Task: estimate the r²SCAN result for Ti impurity at the hcp Ru (20-21)[1-210] symmetric tilt GB (with 1.39 solute atoms per square nanometre) (remark: this method missed its lab check).
Answer: segregation energy at the most favorable segregation site, referenced to the lowest-energy bulk Ru site (negative means segregation is favorable) -0.49 eV